At the HSE06, with the vacuum from r2SCAN+rVV10 level, TlGeCl7(0001) (P-3) shows a HSE06 ionization potential of 8.90 eV and a HSE06 electron affinity of the most stable surface of 5.19 eV.
According to HSE06, with the vacuum from r2SCAN+rVV10, HgK2Cl2F2(001) (I4/mmm) has a HSE06 ionization potential of 7.20 eV and a depth of the HSE06 conduction band minimum below the vacuum level of 3.62 eV.
According to HSE06, with the vacuum from r2SCAN+rVV10, the (0001) surface of ScZnAsO (R-3m) has a HSE06 ionization potential of 3.29 eV and a depth of the HSE06 conduction band minimum below the vacuum level of 2.28 eV.
At the HSE06, with the vacuum from r2SCAN+rVV10 level, the (10-1) surface of BeGa2I4 (P21) (against: Si) shows a HSE06 ionization potential of 5.75 eV and a depth of the HSE06 conduction band minimum below the vacuum level of 2.78 eV.
At the HSE06, with the vacuum from r2SCAN+rVV10 level, the (010) surface of Pb2(BF4)F3 (Cm) shows a HSE06 ionization potential of 8.85 eV and a HSE06 electron affinity of the most stable surface of 2.16 eV.
According to HSE06, with the vacuum from r2SCAN, the (10-1) surface of Ba2ZnPN (P21/m) has a HSE06 ionization potential of 2.28 eV and a depth of the HSE06 conduction band minimum below the vacuum level of 0.85 eV.
At the HSE06, with the vacuum from r2SCAN+rVV10 level, Cr2BiLiO8(11-20) (R3) shows a HSE06 ionization potential of 7.93 eV and a HSE06 electron affinity of the most stable surface of 4.83 eV.
At the HSE06, with the vacuum from r2SCAN+rVV10 level, Ta2TiO7(001) (I-4m2) shows a HSE06 ionization potential of 7.62 eV and a depth of the HSE06 conduction band minimum below the vacuum level of 4.44 eV.
At the HSE06, with the vacuum from r2SCAN+rVV10 level, thorium nitride chloride(001) (P4/nmm) shows a HSE06 ionization potential of 6.39 eV and a HSE06 electron affinity of the most stable surface of 2.85 eV.
According to HSE06, with the vacuum from r2SCAN+rVV10, CsAsO3(0001) (R-3) has a HSE06 ionization potential of 3.92 eV and a depth of the HSE06 conduction band minimum below the vacuum level of -0.41 eV.
At the HSE06, with the vacuum from r2SCAN+rVV10 level, orthorhombic plumbous oxide(100) shows a HSE06 ionization potential of 5.19 eV and a HSE06 electron affinity of the most stable surface of 2.25 eV.
According to HSE06, with the vacuum from r2SCAN+rVV10, uranyl metavanadate(001) (C2/m) has a HSE06 ionization potential of 9.43 eV and a HSE06 electron affinity of the most stable surface of 6.04 eV.
According to HSE06, with the vacuum from r2SCAN+rVV10, scandium oxide bromide(001) (P4/nmm) has a HSE06 ionization potential of 8.01 eV and a HSE06 electron affinity of the most stable surface of 4.46 eV.
At the HSE06, with the vacuum from r2SCAN+rVV10 level, CdSrI3(0001) (R-3) shows a HSE06 ionization potential of 5.41 eV and a HSE06 electron affinity of the most stable surface of 3.09 eV.
At the HSE06, with the vacuum from r2SCAN+rVV10 level, ordered ZnPSe0.5S2.5(001) (P-1) shows a HSE06 ionization potential of 6.48 eV and a depth of the HSE06 conduction band minimum below the vacuum level of 3.39 eV.
According to HSE06, with the vacuum from r2SCAN+rVV10, ThTeF2(011) (Pmmn) has a HSE06 ionization potential of 5.20 eV and a HSE06 electron affinity of the most stable surface of 3.08 eV.